When the reaction MoOCl4 → MoOCl3* + Cl* on bare WC(0001), ending in W (0.88 nm² cell, gas at 10 Pa) is calculated with transition-state theory on optB88-vdW//r²SCAN+rVV10 (remark: r2SCAN+rVV10 missed its lab check on sticking probabilities; an upper limit; no saddle was found), the log10 of the reaction probability per collision (250 °C) is 0.0.

When few-layer H-MoTe2 (3 layers, AbA CaC AbA stacking order) (sites lettered from the bottom, anions in capitals) is calculated with HSE06 on r²SCAN+rVV10 geometries (remark: not checked against measurements), the computed band gap is 1.4 eV.

We ran r²SCAN+rVV10 on the reaction Hf(OtBu)4 → C16H35HfO4* + H* (by C-H scission; Hf(OtBu)4 = tetrakis(tert-butoxo)hafnium) on bare TiSi2 (C54) (001) (1.57 nm² cell) (remark: the slab has a lower form) and found that its C-H distance at the transition state (a bond that the reaction breaks) is 1.65 Å, its lower bound on the transition state's imaginary frequency is 893 cm-1 and its zero-point correction to the transition-state energy (relative to the separated reactants) is -0.11 eV.

We ran DD-PBE0 on interstitial O in amorphous In-Ga-Zn oxide (In:Ga:Zn = 4:1:1) (at a site where it rests at charge 0 as a peroxide ion, with O bonded to In at 2.12 Å, In at 2.29 Å, and O bonded to Ga at 2.07 Å, In at 2.17 Å, In at 2.49 Å, Fermi level at the conduction band minimum, against ½O2) (remark: a learned potential made the glass; not checked against measurements, and a related check on crystals missed; a single hole may be bound too weakly; one site in one model) and found that its formation energy (charge -1) is -0.15 eV.

When a pair made of the hydrogen interstitial and substitutional silicon on the gallium site in wurtzite gallium nitride (#186) (charge 0, atom: Si with 1 H at 1.59 Å and 4 N at 1.82 to 1.93 Å, part of the defect) is calculated with HSE06 ΔSCF on r²SCAN geometries (remark: such values missed their lab check; the frozen core may make Si's shifts 10 to 20% too large), the core-level Si 2p binding-energy shift (relative to Si on Ga's site at charge +1) is -0.79 eV.

When the aqueous conversion of [Hf(OH)3(H2O)4]⁺ (pentagonal bipyramidal, singlet) to [Hf(OH)3(H2O)3]⁺ (octahedral, singlet) (balanced by liquid water) is calculated with r²SCAN-D4/SMD//B3LYP-D4 with no outer waters (remark: not checked against measurements), the standard Gibbs energy change at 25 °C is -16.5 kJ/mol.

We ran DFT (LDA) on polar Pca2₁ HfO2 containing La on 18.8% of cation sites together with compensating O-site vacancies on 4.69% of O sites (stress-free, one quasi-random Hf26La6O61 cell, single domain, axis 1 the long one and 3 along the polarization as counted from fluorite) (remark: not checked against measurements; the polar phase is strongly distorted) and found that its elastic constant C11 is 335 GPa, its elastic constant C22 is 357 GPa, its elastic constant C33 is 348 GPa, its elastic constant C23 is 138 GPa, its elastic constant C13 is 120 GPa and its elastic constant C12 is 136 GPa.

We ran HSE06 on r²SCAN geometries on an O atom (neighbours Ga at 1.85 Å (which has 3 O), Ga at 1.90 Å (4 O), In at 2.19 Å (5 O); 3.07 Å from the defect) at an O vacancy (charge +1; the missing O was bonded to 1 In, 1 Ga and 2 Zn; nearest metals Ga at 1.9 Å, Zn at 2.2 Å, Zn at 2.3 Å, In at 2.5 Å and Zn at 3.3 Å) in amorphous InGaZnO4 (remark: not checked against measurements; a learned potential made the glass; it may ionize in a larger cell; this form is never the stable one in HSE06) and found that its isotropic ¹⁷O hyperfine coupling is -71.2 MHz, its principal ¹⁷O hyperfine value (smallest in size) is -63.0 MHz, its principal ¹⁷O hyperfine value (middle in size) is -63.4 MHz and its principal ¹⁷O hyperfine value (largest in size) is -87.1 MHz.

When wurtzite GaN with Ca on 16.7% of the cation sites and Nb on 8.33% of the cation sites (stress-free, one quasi-random Ga36Ca8Nb4N48 cell) is calculated with DFT-r2SCAN (remark: not checked against measurements), the lattice constant a is 3.310 Å and the lattice constant c is 5.290 Å.

When gaseous NbS2⁻ (anion of: niobium disulfide) is calculated with ωB97M-V//ωB97X-D3(BJ), the ground-state spin multiplicity is 3.

We ran DFT-r2SCAN on an O atom (bonded to 1 In and 2 Ga; 3.24 Å from the defect) at interstitial H (charge -1; as a hydroxyl; nearest metals Ga at 2.6 Å, In at 2.6 Å, Ga at 2.6 Å, In at 2.7 Å and Ga at 3.1 Å) in amorphous In-Ga-Zn oxide (In:Ga:Zn = 2:2:1) (remark: such values missed their lab check; a learned potential made the glass; it may ionize in a larger cell; metals trap two of the electrons, and in HSE06 such forms are almost never as stable as charge +1) and found that its quadrupole coupling C_Q of ¹⁷O is 5.57 MHz and its field-gradient asymmetry η is 0.40.

We ran DFT-HSE06 on a pair made of an oxygen vacancy and an aluminum vacancy in α-aluminum oxide (in its lowest form at each charge) (remark: the supercell may bias an open shell's anisotropy; not checked against measurements) and found that its slope of the formation energy with tensile biaxial strain in the (001) plane (charge +1, Fermi level at the valence band top) is -24 meV/%, its slope of the formation energy with tensile strain under uniaxial stress along [100] (charge +1, Fermi level at the valence band top, minimum over orientations) is -43 meV/% and its slope of the formation energy with tensile strain under uniaxial stress along [100] (charge +1, Fermi level at the valence band top, maximum over orientations) is 21 meV/%.

We ran r²SCAN+rVV10 on a slab model of the orthorhombic Pca21 HfO2 (101) surface (free-standing, 8 cation layers) (polar axis c, with 1 × (Cl⁻ added on the positive face and H⁺ added on the negative face) per 36 Å² cell) (remark: not checked against measurements) and found that its change from the bulk in the spacing between cation layers 1 and 2 (counted from the polarization's positive face) is -10.3 %, its change from the bulk in the spacing between cation layers 2 and 3 (counted from the polarization's positive face) is 3.7 %, its change from the bulk in the spacing between cation layers 3 and 4 (counted from the polarization's positive face) is -3.1 %, its change from the bulk in the spacing between cation layers 4 and 5 (counted from the polarization's positive face) is 2.3 %, its change from the bulk in the spacing between cation layers 5 and 6 (counted from the polarization's positive face) is -2.2 % and its change from the bulk in the spacing between cation layers 6 and 7 (counted from the polarization's positive face) is 5.5 %.

We ran transition-state theory on optB88-vdW//r²SCAN+rVV10 on the reaction C4H9S* → C4H8 + S* + H* at a full inhibitor layer of butanethiol (bound by BuSH + OH* → C4H9S* + H2O; 3.0 per nm²) on hydroxylated monoclinic ZrO2(-111) with 4.5 bridging OH nm⁻² (1.33 nm² cell) (remark: r2SCAN+rVV10 missed its lab check on layers' densities and losses; with estimated vibrations) and found that its log10 of the rate constant of the forward reaction in s⁻¹ (250 °C) is -7.9.

We ran DFT-r2SCAN on Al vacancy in Al3Ni (Pnma) (site of multiplicity 4 and symmetry .m.) and found that its relaxation volume (128-site supercell) is -1.5 Å³.

When thermal ALD of Ru on Ru(0001) using Ru(p-cymene)(CHD) and (CH3)3CNH2 (doses: 10 Pa for 2 s then 100 Pa for 10 s, with 5 s purges, chd: 1,3-cyclohexadiene, cymene: p-cymene) is calculated with a mean-field microkinetic model on r²SCAN+rVV10//rev-vdW-DF2 (worse than guessing on published processes) (remark: this model missed its lab check; the model has no sink for the precursor's carbon, so any that stays limits growth; no growth of Ru, with solid C favoured; that may be false, as this functional puts deposition too far uphill), the net Ru growth per cycle (100 °C) is 0.00 atoms/nm², the net Ru growth per cycle (200 °C) is 0.00 atoms/nm², the net Ru growth per cycle (300 °C) is 0.00 atoms/nm² and the net Ru growth per cycle (400 °C) is 0.00 atoms/nm².

We ran DD-PBE0 on r²SCAN geometries on an extra Rb atom in organosilicate glass (SiCOH), CH2 bridge fraction 25% (charge +1, mean over cells) (remark: not checked against measurements; the glass is a bond-switching model) and found that its barrier to migrate 10 Å from its lowest site is 1.36 eV.

We ran rev-vdW-DF2 on the formation of acac_ads and H_ads from Hacac_ads on the Mo(321) slab (Hacac: acetylacetone (enol), acac: acetylacetonate) (remark: this method missed its lab check) and found that its activation barrier from the adsorbed reactant is 0.49 eV and its energy of the transition state relative to the gas-phase reactant is -2.40 eV.

When the Cu adatom on the Al/Cu-terminated (100) surface of C2/m CuAl (ideal cut, lowest-energy termination, cell with β = 125°) is calculated with DFT-r2SCAN (remark: not checked against measurements; a lower form of the defect may exist; this ideal face wouldn't be stable in equilibrium), the effective formation energy (against the bulk, stoichiometric crystal at 300 °C) is 0.85 eV.

We ran B2GP-PLYP-D3(BJ)//ωB97X-D3(BJ) on the gas-phase dissociative ionization e⁻ + BaF → Ba + F⁺ + 2 e⁻ (remark: not checked against measurements) and found that its thermochemical threshold energy at 0 K is 23.26 eV.

We ran ωB97M-V//ωB97X-D3(BJ) on gaseous MgCp(SH) (name: (cyclopentadienyl)(sulfanyl)magnesium) and found that its change in the cation's energy on relaxing from the neutral's geometry is -0.23 eV.

We ran ωB97X-D3(BJ) on gaseous SiH2(OiPr)⁺ (singlet, cation of: dihydrido(isopropoxo)silicon) and found that its Hirshfeld charge on the Si atom is 0.81 e, its Hirshfeld charge on each lone H on the central Si is 0.01 e and its Hirshfeld charge on the isopropoxo ligand is 0.17 e.

When an O vacancy near the interface of amorphous Al2O3 on amorphous InGaZn4O7 (3.0 Å into the amorphous Al2O3 from interface 1, at a site bonded to 3 Al) is calculated with DFT-HSE06 (remark: one site in one model), the net spin moment (charge state +1) is 1 μB, the shortest distance across the vacancy, Al-Al (charge state +1) is 2.75 Å and the largest Hirshfeld spin of one atom, on Al (charge state +1) is 0.32 μB.

We ran r²SCAN + Boltzmann transport with electron-phonon scattering on intermetallic CaAuBi (#216) (remark: this method missed its lab check; without dispersion, so weakly bound layers or chains may lie too far apart) and found that its phonon-limited resistivity at 295 K is 36.2 μΩ cm and its electron mean free path at 295 K, as ρλ over the phonon-limited resistivity is 26.3 nm.

We ran transition-state theory on r²SCAN+rVV10 on the reaction Si-O + HF → Si-F + H-O of one molecule with one Si-O bond in porous methylated silica glass (SiCOH) containing two CH3 groups per three Si (modeled by Si27C18O45H54) (at one 1.63 Å bond picked as typical, with the attacked Si bonded to 3 O and 1 C, and the leaving O to 2 Si at an angle of 133° to the bond) (remark: not checked against measurements; the glass is a bond-switching model; may be several orders of magnitude too high; no tunnelling or back reaction) and found that its log10 of the rate constant in s⁻¹ (once the molecule is beside the bond, 25 °C) is -9.7 and its log10 of the rate per bond in s⁻¹ (in equilibrium with the gas at 1 bar, 25 °C) is -9.9.

When the reaction [C5H7O2]* + Zr(NMe2)4 → NMe2* + [C5H7O2]Zr(NMe2)3* (Zr(NMe2)4 = tetrakis(dimethylamido)zirconium) at a full inhibitor layer of acetylacetone (enol) (bound by Hacac → C5H7O2* + ½ H2; 3.4 per nm²), less one molecule per cell, on TiN (100), bare (1.78 nm² cell) is calculated with optB88-vdW//r²SCAN+rVV10 (remark: not checked against measurements), the transition-state energy (relative to the separated reactants) is 0.67 eV and the activation barrier (from the adsorbed state) is 1.56 eV.

We ran scalar-relativistic r²SCAN on the isolated neutral Se–Au diatomic system (lowest electronic state found, spin-unrestricted) and found that its net number of unpaired spins (1.5 Å apart) is 1, its net number of unpaired spins (1.6 Å apart) is 1, its net number of unpaired spins (1.8 Å apart) is 1, its net number of unpaired spins (2 Å apart) is 1 and its net number of unpaired spins (2.2 Å apart) is 1.

When the Si–N bond-breaking reaction of Si(NH2)3-N(SiH3)2 (a cluster representing silicon nitride) with F⁻ and NH4⁺ in water (3 further explicit waters, etchant at 1 mol/L, its parts already together, associative path) is calculated with r²SCAN-D4/SMD//B3LYP-D4 (remark: this method missed its lab check; the change with temperature is unreliable; probably overstates the barrier, as another protonated group would leave first; ωB97M-V's Si-N barriers are far below those from measured etch rates), the log10 of the Eyring rate per bond in s⁻¹ (80 °C, 1 mol/L of preassociated etchant) is 3.3.

When wurtzite Al0.75Sc0.25N with Ca on 4.17% of the cation sites and Zr on 4.17% of the cation sites (stress-free, one quasi-random Al32Sc12Zr2Ca2N48 cell, uniform polarization reversal through the layered hexagonal structure) is calculated with DFT-PBEsol (remark: the same calculation in r2SCAN+rVV10 missed its lab check; real films switch at far lower fields), the intrinsic coercive field from the path's steepest slope (forward) is 10.8 MV/cm and the intrinsic coercive field from the path's steepest slope (backward) is 9.1 MV/cm.

When the transition state in the aqueous cleavage of the Ga-O bond of Ga(OH)2(H2O)-OGa(OH)2(H2O) (a cluster model of Ga2O3) by OH⁻ (3 further explicit waters, etchant at 1 mol/L, hydrolysis; at this point: Ga-O breaks) is calculated with ωB97M-V/SMD//B3LYP-D4, the Ga-O Wiberg bond order (bond to the leaving group) is 0.14, the intrinsic atomic orbital charge on the central Ga is 1.33 e and the intrinsic atomic orbital charge on the leaving O is -0.87 e.

We ran PBEsol ΔSCF on r²SCAN geometries on substitutional germanium on the nitrogen site in beta-silicon nitride (charge +3, on the N site with 3 Si at 1.73 to 1.74 Å, atom: Si with 3 N at 1.71 to 1.75 Å, 1.7 Å from the defect) (remark: such values missed their lab check; the frozen core may make Si's shifts 10 to 20% too large) and found that its core-level Si 2p binding-energy shift (relative to the perfect crystal) is 0.92 eV.

We ran ωB97M-V//PBE0-D3(BJ) in PySCF on the gas-phase reaction CaMe2 → CaMe + Me (remark: not checked against measurements) and found that its bond dissociation enthalpy at 298 K is 219.1 kJ/mol.